| compound | symmetry | system | functional | density of electronic states g(E) within roughly 0.4 eV on either side of the Fermi level [states/eV per atom] | spin polarization near EF [%] | total magnetic moment per cell [Bohr magnetons] | largest local magnetic moment (spin contribution) [Bohr magnetons] |
|---|---|---|---|---|---|---|---|
| CoPt | R3m, No. 160 | nickel substitutional on cobalt (site 3 of 4), with 25% nickel | DFT (LDA) | 1.276 | -46.37 | 6.851 | 1.812 |